Computed values

## HfO2, tetragonal, S.G. P42/nmc, cation sites 6.25% Mg and 12.5% Nb, relaxed lattice parameters and positions (zero stress), one Hf26Nb4Mg2O64 SQS, no configurational averaging
HSE06 on r2SCAN+rVV10 geometries results
remark: the same calculation in r2SCAN+rVV10 missed its lab check; the tetragonal cell is distorted, and is tetragonal only on average
ΔE vs. Pca2_1: 46.2 meV per formula unit

## gaseous Cu(acac)(PMe3)⁺, cation of: (acetylacetonato)(trimethylphosphine)copper
ωB97M-V//ωB97X-D3(BJ) results
lowest-energy spin multiplicity: 2

## hydrogen-free a-SiOC containing 9 at.% carbon (Si42C10O64 cell), reaction Si-C + HCl → Si-Cl + H-C of one molecule with one Si-C bond, site: 1.88 Å Si–C bond selected for low product energy, Si coordinated by 3 O and 1 C, leaving C by 4 Si, angles to the bond 108°, 110° and 128°
PBE0-D3(BJ) on r2SCAN+rVV10 geometries results
remark: the glass is a bond-switching model
calculated Eg(Γ) before the molecule arrives: 6.84 eV
calculated zone-center band gap of the supercell with the intact molecule next to the reaction site: 6.84 eV
calculated zone-center band gap of the reacted supercell: 6.80 eV

## diamond cubic Si [Fd-3m], Ge on Si's site next to interstitial Cl, net spin 0 μB at charge +1 and 1 μB at charge 0
r2SCAN results
remark: the pair isn't bound at some charges; depends on the cell's size; from an extrapolated curve; such barriers missed their lab check, and real ones can be far lower
classical electron trapping barrier from configuration-coordinate potential energy curves, defect charge +1 before capture: 0.01 eV